Task: estimate the GFN1-xTB (tight binding) result for zinc-blende SiGe in F-43m.
Answer: total-energy difference E − E_I-4m2 -422.3 meV/atom